Within r2SCAN+SOC, BaRuIrAs2(100) surface (space group I-4m2) (4.1-Å-thick slab) (remark: doubtful: it includes the strain energy of another functional's geometry) is found to have a γ_surf of 1.17 J m-2.

Within LAK, GaB5N6 (space group P-62m) (remark: doubtful: it includes the strain energy of another functional's geometry) is found to have an enthalpy of mixing ΔH_mix from the P-6m2 end members BN and GaN of 168.3 meV per atom.

Rh3In(100) surface (space group Pmmn) (4.5-Å-thick slab) was studied in LDA, where its density of states within about 0.2 eV of the Fermi energy equals 1.195 states/eV per atom.

IrCoGe4(101) surface (space group P4/mmm) (6.6-Å-thick slab) was studied in r2SCAN, where its mean nearest-neighbour (NN) spacing equals 2.424 angstrom, its extent of the slab's atomic coordinates along the surface normal equals 4.860 angstrom and its shortest nearest-neighbor distance equals 2.386 angstrom.